{"formula": "Y2Bi4O9", "sg": "C2/m", "xc": "r2SCAN", "calculated E_gap [eV]": 1.41}
{"formula": "YAgSe2", "sg": "C2/m", "case": "+3% biaxial strain in the (100) plane, other dimensions held", "xc": "TPSSh", "calculated E_g^dir [eV]": 2.569}
{"formula": "Mg3NiAu2", "sg": "P4/mmm", "xc": "PBEsol", "lowest Γ-point phonon frequency excluding acoustic modes (imaginary reported as negative) [1/cm]": 61.98}
{"formula": "Hf2Sn3Se10", "sg": "P-3m1", "case": "on the lattice of Hf2Sn3S10", "xc": "revTPSS", "remark": "doubtful: the gap is so narrow that the bands may be crossed or inverted", "calculated E_gap [eV]": 0.08}
{"formula": "ZnGeSe3", "sg": "R-3", "xc": "r2SCAN", "calculated E_g^dir [eV]": 0.374}
{"formula": "monoclinic BaAg2IrF8", "sg": "#10", "xc": "r2SCAN", "magnetization M [μ_B/atom]": 0.08}
{"formula": "tetragonal MgZrCoRh", "sg": "#111", "xc": "PBEsol", "remark": "without LO-TO splitting", "highest-frequency Γ mode without LO–TO splitting [1/cm]": 341}
{"formula": "ZnGa2S4", "sg": "Fd-3m", "xc": "HSE06", "volume [Å^3/atom]": 18.7}
{"formula": "trigonal Ga2Al4As3Sb3", "sg": "#156", "xc": "TASK", "median energy of optical transitions [eV]": 4.920}
{"formula": "GeInGaTe4", "case": "freestanding sheet", "xc": "HSE06", "calculated E_gap [eV]": 0.00}
{"formula": "LiLa2FeO6", "sg": "R-3", "case": "-3% biaxial strain in the (11-20) plane", "xc": "r2SCAN", "remark": "not the ground state; doubtful", "hole effective mass m_h* harmonically averaged over directions [m0]": 1.165}
{"formula": "SrNbPO2", "sg": "P4/mmm", "xc": "WC", "DOS within ~0.2 eV of E_F [states/eV per atom]": 0.117}